DFT results

## Ga<sub>3</sub>AlAs<sub>2</sub>Bi<sub>2</sub> (space group Pm, no. 6), under biaxial strain of +1% in the (001) plane
DFT (PBEsol) results
mean density of states in a window of roughly ±0.2 eV centred on E<sub>F</sub>: 0.085 states/eV per atom

## TiPtSe<sub>4</sub> (titanium platinum selenide) (space group P2/m, no. 10), at 4 GPa
r²SCAN+D3(BJ) results
remark: doubtful
mean density of states in a window of roughly ±0.2 eV centred on E<sub>F</sub>: 0.146 states/eV per atom

## WMoN2 (space group P-3m1)
DFT-LDA results
mean density of states in a window of roughly ±0.2 eV centred on E<sub>F</sub>: 0.454 states/eV per atom
Fermi-surface average of v<sub>F</sub>: 7.215 10⁵ m/s

## intermetallic V<sub>3</sub>Mn<sub>3</sub>Sn<sub>2</sub> (space group P-6m2, no. 187), under biaxial strain of +1.6% in the (0001) plane
DFT (PBEsol) results
mean density of states in a window of roughly ±0.2 eV centred on E<sub>F</sub>: 0.816 states/eV per atom
spin polarization near E<sub>F</sub>: 24.23 %
maximum local spin moment: 1.277 μB
strain energy: 2.954 meV atom⁻¹
average in-plane stress (tensile positive): 2.578 GPa

## FeB-type titanium monosilicide, under biaxial strain of +3% in the (100) plane
DFT (r2SCAN) results
mean density of states in a window of roughly ±0.2 eV centred on E<sub>F</sub>: 0.295 states/eV per atom

## rhombohedral HgGeO3 (space group R32), -1% biaxial strain in the (0001) plane
WC results
remark: doubtful
mean density of states in a window of roughly ±0.2 eV centred on E<sub>F</sub>: 0.042 states/eV per atom

## Cu<sub>2</sub>SeCl<sub>2</sub> (space group Pmmm, no. 47)
DFT-LDA results
mean density of states in a window of roughly ±0.2 eV centred on E<sub>F</sub>: 0.773 states/eV per atom

## ReTiS<sub>2</sub>Se<sub>2</sub> (space group P3m1, no. 156), constrained to the SnReS<sub>2</sub>Se<sub>2</sub> lattice
DFT-LDA results
mean density of states in a window of roughly ±0.2 eV centred on E<sub>F</sub>: 0.742 states/eV per atom
maximum local spin moment: 0.000 μB

## TaMoS<sub>4</sub> (tantalum molybdenum sulfide) (space group Cm, no. 8), under biaxial strain of -1.5% in the (100) plane
DFT-LDA results
mean density of states in a window of roughly ±0.2 eV centred on E<sub>F</sub>: 0.460 states/eV per atom
strain energy: 7.083 meV atom⁻¹
average in-plane stress (tensile positive): -4.458 GPa

## Cd<sub>2</sub>Bi<sub>2</sub>Te<sub>5</sub> (cadmium bismuth telluride) (space group P-3m1, no. 164)
rSCAN results
remark: doubtful
mean density of states in a window of roughly ±0.2 eV centred on E<sub>F</sub>: 0.063 states/eV per atom

## TiTa<sub>2</sub>Si<sub>6</sub> (titanium tantalum silicide) (space group C222, no. 21)
PW91 results
mean density of states in a window of roughly ±0.2 eV centred on E<sub>F</sub>: 0.243 states/eV per atom

## intermetallic MgCd (space group P3m1, no. 156), under biaxial strain of +1.5% in the (0001) plane
PBE+SOC results
remark: doubtful: the k-mesh, or the interpolation on it, may be too coarse
mean density of states in a window of roughly ±0.2 eV centred on E<sub>F</sub>: 0.409 states/eV per atom

## GaScS<sub>2</sub>Se (space group P2/m, no. 10)
DFT (PBEsol) results
remark: doubtful
mean density of states in a window of roughly ±0.2 eV centred on E<sub>F</sub>: 0.104 states/eV per atom

## SbFeNi<sub>2</sub>O<sub>6</sub> (space group R3, no. 146), under biaxial strain of +1% in the (0001) plane
DFT (PBE) results
remark: doubtful
mean density of states in a window of roughly ±0.2 eV centred on E<sub>F</sub>: 0.235 states/eV per atom
spin polarization near E<sub>F</sub>: -99.39 %
strain energy: 1.796 meV atom⁻¹

## WTi<sub>3</sub>Si<sub>4</sub> (tungsten titanium silicide) (space group Pmm2, no. 25), uniaxial [001] strain of -1.5%
DFT (PBE) results
mean density of states in a window of roughly ±0.2 eV centred on E<sub>F</sub>: 0.497 states/eV per atom
strain energy: 1.316 meV atom⁻¹
σ<sub>uniaxial</sub> (tensile > 0): -1.782 GPa

## intermetallic FePtNi<sub>6</sub> (space group P4/mmm, no. 123), shear strain of +2.4% between the [110] and [001] directions
DFT (PBEsol) results
mean density of states in a window of roughly ±0.2 eV centred on E<sub>F</sub>: 1.248 states/eV per atom
spin polarization near E<sub>F</sub>: -61.42 %
maximum local spin moment: 2.808 μB
strain energy: 2.727 meV atom⁻¹
stress in shear: 3.292 GPa